DFT results

We ran DFT-LDA on NbSnReWS8 in Pmm2 and found that its DOS within ~0.4 eV of EF is 0.371 states/eV per atom.

When Lu₂CoSi₄O₁₂ in C2/m is calculated with r2SCAN meta-GGA, the magnetic moment is 0.16 Bohr magnetons per atom.

When rock-salt lanthanum monoselenide in Fm-3m is calculated with WC, the ΔHf is -2.02 eV atom⁻¹. In the lab, LaSe (Fm-3m) shows a formation enthalpy of -398.5 kJ/mol (298.15 K, derived from measured atomisation enthalpy, Knudsen effusion mass spectrometry).

We ran GFN1-xTB (tight binding) on HfZrTi₂Se₈ in Pmm2 (-1% biaxial strain in the (001) plane) (remark: doubtful: it relaxed to a cell whose proportions differ from the given one's by over 8%) and found that its DOS within ~0.4 eV of EF is 0.925 states/eV per atom, its E(ε) − E(0) is 2.317 meV atom⁻¹ and its half-trace of the in-plane stress tensor (compression negative) is -1.518 GPa.

When LiSr₂Fe₃O₆ in Fmmm is calculated with r2SCAN meta-GGA, the magnetic moment is 0.00 Bohr magnetons per atom.

We ran MS2 on an ultrathin sheet of cadmium(II) iodide and found that its EA is 3.70 eV.

When YFe3GaBi in P-6m2 (+1.5% uniaxial strain along [1-100]) is calculated with DFT (PBEsol), the calculated energy gap is 0.00 eV.

When SnSi2C3 in P3m1 is calculated with DFT (PBE), the lattice parameter a is 3.266 Å, the length of lattice vector c is 8.053 Å, the mass per unit volume is 4.706 g/cm³ and the mean nearest-neighbour distance is 1.929 Å.

When MoRu in P-6m2 is calculated with r2SCAN meta-GGA, the DOS within ~0.2 eV of EF is 0.833 states/eV per atom and the mean Fermi velocity ⟨vF⟩ is 5.360 10⁵ m/s.

We ran HSE06@PBE on CsRbPtCl3Br3 in R3m and found that its calculated min. direct gap is 2.839 eV.

When In6SbAs2P3 in P31m (+1% biaxial strain in the (0001) plane) is calculated with PET-MAD-S 1.6 (machine-learned potential), the E(ε) − E(0) is 2.047 meV atom⁻¹ and the half-trace of the in-plane stress tensor (compression negative) is 1.155 GPa.

We ran HSE06@PBE on Pb₂LaTaO₆ in Pmm2 (at 1.5 GPa) and found that its calculated energy gap is 2.92 eV.

When IrCo₂ in P-3m1 is calculated with DFT (PBEsol) (remark: not the ground state), the DOS within ~0.2 eV of EF is 1.322 states/eV per atom, the mean Fermi velocity ⟨vF⟩ is 3.160 10⁵ m/s, the spin polarization ratio near the Fermi energy is -17.59 %, the arithmetic mean of the Voigt and Reuss shear moduli is 145.6 GPa, the E_Hill is 369.6 GPa and the elastic stiffness constant C11 is 536.0 GPa.

When Ag₃Sb in P6₃/mmc is calculated with rSCAN (remark: doubtful), the DOS within ~0.2 eV of EF is 0.126 states/eV per atom.

When Ba₃RhNbO₇ in I4mm (-1.2% biaxial strain in the (100) plane) is calculated with WC, the calculated energy gap is 0.00 eV.

When Na₃Co₃GeO₈ in P2/m is calculated with r2SCAN meta-GGA, the calculated min. direct gap is 1.960 eV.

We ran DFT (PBEsol) on TiNb₃CN₃ in P4/mmm (+2% biaxial strain in the (001) plane) and found that its mean atomic volume is 10.7 Å³/atom.

We ran WC on 3C-carborundum in F-43m and found that its direction-averaged hole mass mh (harmonic mean) is 0.482 m_e. When it is measured, the hole mass is 0.45 m_e (3C).

When Ca₂HfSnO₆ in I4/m is calculated with HSE06@PBE, the calculated energy gap is 5.64 eV.

When WMoS2Te2 in P-6m2 is calculated with MACE-MPA-0+D3(BJ) (machine-learned potential), the lowest zone-center optical phonon frequency (negative if imaginary) is 16.34 1/cm.

When SrInGe in Pnma is calculated with DFT (PBEsol), the DOS within ~0.4 eV of EF is 0.343 states/eV per atom.

We ran r2SCAN meta-GGA on ZrNbTi₂Si₄ in Pmm2 and found that its ΔHf is -0.47 eV atom⁻¹.

When TiHfCN in P4/mmm (+1.5% biaxial strain in the (001) plane) is calculated with DFT (PBE), the lattice parameter a is 3.185 Å, the length of lattice vector c is 4.475 Å, the mass per unit volume is 9.233 g/cm³, the mean nearest-neighbour distance is 2.237 Å, the shortest bond length from Ti to its first coordination sphere is 2.237 Å and the d_max from Ti to its first coordination shell is 2.252 Å.

We ran DFT-LDA on ZrSi₂O₆ in C222 (+2.4% biaxial strain in the (001) plane) and found that its me* is 0.62 m_e.

We ran LAK on Sr2N in R-3m and found that its DOS within ~0.2 eV of EF is 0.287 states/eV per atom and its mean Fermi velocity ⟨vF⟩ is 5.229 10⁵ m/s.

When BaSrHf₂O₆ in Amm2 is calculated with DFT-LDA, the calculated energy gap is 3.54 eV.

When CdMg5O6 in P3m1 (at 8 GPa) is calculated with DFT (PBE), the mean atomic volume is 12.1 Å³/atom.

We ran rev-vdW-DF2 on SrCuGaP2 in I-4m2 and found that its mean atomic volume is 19.2 Å³/atom.

When Sr2CoWS6 in Fm-3m is calculated with PET-OMat-S (machine-learned potential), the lowest zone-center optical phonon frequency (negative if imaginary) is -136.1 1/cm.

When FeCoB2 in P21/m (+4.5% uniaxial strain along [001]) is calculated with MACE-MPA-0 (machine-learned potential), the E(ε) − E(0) is 10.36 meV atom⁻¹ and the uniaxial stress (+ tensile, − compressive) is 9.111 GPa.

When Sr₂ScS₃F in I4mm (at 1.5 GPa) is calculated with SevenNet-0 (machine-learned potential), the mean atomic volume is 24.0 Å³/atom.

We ran MACE-MPA-0 (machine-learned potential) on TiZr2NbSi8 in Pmm2 and found that its ΔHf is -0.56 eV atom⁻¹.